an isolated pair of neutral Nb and Ta atoms, lowest electronic state found, head-on collision, by centre-of-mass energy; scalar-relativistic MP2 (remark: not checked against measurements; lacks spin-orbit coupling, which matters here); distance of closest approach (at 100 eV) 1.139 Å
a-InGaZnO$_{4}$ at a low density of 5.24 g/cm³, O atom (neighbours Zn at 2.07 Å (which has 4 O), Zn at 2.07 Å (4 O), In at 2.09 Å (4 O), In at 2.21 Å (5 O); 2.73 Å from the defect) at an O vacancy (charge +2; the missing O was bonded to 2 In, 1 Ga and 1 Zn; nearest metals Zn at 1.9 Å, Ga at 2.0 Å, In at 2.3 Å, In at 3.1 Å and In at 3.6 Å); LAK ΔSCF on r2SCAN geometries (remark: not checked against measurements; a learned potential made the glass; includes a lasting rearrangement of the glass; without the cell's charged background, about 0.2 eV higher per unit of positive charge); core-level O 1s binding-energy shift (relative to its element's mean in the defect-free film) -0.15 eV
monoclinic Ga$_{2}$O$_{3}$, diffusion of the Be$_{\mathrm{Ga}}$-V$_{\mathrm{Ga}}$ complex, path: the lowest for long-range travel along one line, charge -4; DFT-PBEsol (remark: the pair may not be bound; not checked against measurements); migration barrier 1.48 eV
clean ruthenium (0001) surface, full inhibitor layer of chlorotrimethylsilane (bound by SiMe3Cl → SiC3H8Cl* + ½ H2), supercell area 1.57 nm², surface density 1.9 molecules per nm²; optB88-vdW//r2SCAN+rVV10 (remark: r2SCAN+rVV10 missed its lab check on layers' densities and losses; a denser layer of further products may form; a molecule has in effect broken; another form might fill its gaps); mean reaction energy per molecule -0.87 eV
the reaction TiCl3* → TiCl2* + Cl* on Si-terminated C54-TiSi2(111); harmonic transition-state theory on RPBE//rev-vdW-DF2 (remark: the saddle has no imaginary mode on a rigid slab; an earlier saddle may be higher; the saddle is mainly another motion than the bond's breaking); log10 of the forward rate constant in s⁻¹ (200 °C) 7.7; log10 of the forward rate constant in s⁻¹ (300 °C) 8.5; log10 of the forward rate constant in s⁻¹ (400 °C) 9.0; log10 of the backward rate constant in s⁻¹ (300 °C, per site at unit coverages) 10.0
IrO2 (P42/mnm); r2SCAN + Boltzmann transport with electron-phonon scattering (remark: this method missed its lab check on Hall coefficients for a constant mean free path); ordinary weak-field Hall coefficient at 295 K (negative if electron-like) (field along a) 2.79 ×10⁻¹⁰ m³/C; ordinary weak-field Hall coefficient at 295 K (negative if electron-like) (field along c) -1.25 ×10⁻¹⁰ m³/C; ordinary weak-field Hall coefficient at 295 K (negative if electron-like) (averaged over directions) 1.44 ×10⁻¹⁰ m³/C; phonon-limited Hall mobility at 295 K (from the means over directions) 17 cm²/(V s)
m-O$_{2}$Zr, complex formed by a Zr vacancy and an O vacancy (V$_{\mathrm{Zr}}$–V$_{\mathrm{O}}$), charge -2, on the O site with 3 Zr at 2.05 to 2.16 Å, atom: O with 2 Zr at 1.94 to 2.02 Å, 2.1 Å from the defect; HSE06 ΔSCF on r2SCAN geometries (remark: such values missed their lab check); core-level O 1s binding-energy shift (relative to the same site in the perfect crystal) -1.28 eV; core-level O 1s binding-energy shift (relative to the mean over O's sites in the perfect crystal) -1.53 eV
diamond cubic Si, complex formed by a Si self-interstitial and a substitutional Ge impurity (Si$_{\mathrm{i}}$–Ge$_{\mathrm{Si}}$), charge -1, spin 1/2, about Cs symmetry, nucleus: Si with 4 Si at 2.36 to 2.37 Å, 2.94 Å from the atom with the most spin, mean of 2 alike; r2SCAN on HSE06 geometries (remark: probably depends on the cell's size; sensitive to the k-mesh); net spin on the atom (in its Voronoi cell) 0.030 electrons
MoO(OH)Cl* → MoOCl* + OH* on the Mo/N-terminated β-Mo$_{2}$N(001) surface; RPBE//rev-vdW-DF2 (remark: this method puts whole depositions too far uphill); reaction energy (each species adsorbed separately) 0.15 eV
[Co(C$_{6}$H$_{4}$O$_{2}$)(OH)(H$_{2}$O)]⁻ anion in water, distorted tetrahedral, quartet, ligand bound by 2 phenolic O; ligand, in any protonation state: catecholate; B3LYP-D4/C-PCM with no outer waters; bond length from Co to the ligand's phenolic O 1.983 Å; bond length from Co to hydroxide 1.909 Å; bond length from Co to water 2.115 Å
AsB (F$\bar{4}$3m), full 60° dislocation, Burgers vector 1/2⟨110⟩, line along ⟨110⟩, glide plane (111), core structure: glide set, with a 5/7 ring and a single period, dipole array with cores 17 Å apart; dielectric-dependent r2SCAN hybrid on r2SCAN geometries (remark: not checked against measurements; the cell has little or no gap, so it may not be converged; an electronic state is unsure); line energy (core and elastic parts, mean of the As and B cores) 1.823 eV/Å
wurtzite GaN (P6$_{3}$mc), complex formed by a N vacancy and a Ge substitutional on Ga (V$_{\mathrm{N}}$–Ge$_{\mathrm{Ga}}$), most stable configuration of each charge state; DFT-r2SCAN (remark: not checked against measurements); lowest principal value of the elastic dipole (positive if it expands the crystal) (charge 0) -8.6 eV; middle principal value of the elastic dipole (positive if it expands the crystal) (charge 0) -8.6 eV; highest principal value of the elastic dipole (positive if it expands the crystal) (charge 0) 14.0 eV
fluorinated anatase TiO$_{2}$(101), with 10.3 F per nm², reaction Ti* + F* + Sn(acac)2(g) → Ti(acac)* + SnF(acac)(g) at a top Ti atom (originally bonded to 4 O and 2 F), surface unit cell of 1.16 nm²; ωB97M-V//r2SCAN+rVV10 (remark: not checked against measurements); reaction energy of the ligand's uptake -0.37 eV
isolated neutral Ne–Te diatomic system, CM-frame energies, classical scattering off the repulsive wall of the lowest electronic state found; scalar-relativistic r2SCAN (remark: not checked against measurements); momentum-transfer cross section (at 100 eV) 3.44 Å²; momentum-transfer cross section (at 300 eV) 2.11 Å²; momentum-transfer cross section (at 1000 eV) 1.03 Å²; momentum-transfer cross section (at 3000 eV) 0.483 Å²
NbSi2 (P6422), (10-12) surface, outer planes as cut: NbSi/Nb/NbSi/Si at depths of 0.0/0.5/0.9/1.3 Å; r2SCAN+rVV10//rev-vdW-DF2 (remark: not checked against measurements); work function 3.86 eV; vs lab value: NbSi2 (P6222): work function 4.34 eV
water-induced splitting of the Si–N linkage of Si(NH$_{2}$)$_{2}$F-NHSiH$_{3}$ (a molecular model of silicon nitride) in aqueous media, in pure water, 6 extra waters treated explicitly, associative pathway other than the most favorable one found; ωB97M-V/SMD//B3LYP-D4 (remark: this method missed its lab check; ωB97M-V's Si-N barriers are far below those from measured etch rates); Gibbs energy barrier at 25 °C (largest rise from the reactants or any minimum reached first) 64.9 kJ/mol